α-Ga4GeO8 [C2/m], Ru dopant on a Ge site by the study of a defect (r²SCAN, against HSE06's band edges) -> ΔH_f of the defect at E_F = E_VBM + E_g/2 in its most favorable growth limit 0.28 eV
ZnBeSi2N4 [I-4], Co interstitial defect by the study of a defect (r²SCAN, against HSE06's band edges) -> ΔH_f of the defect at E_F = E_VBM + E_g/2 in its most favorable growth limit 3.90 eV, interstitial E_f at E_F = E_g/2 (elemental chemical potential) 3.90 eV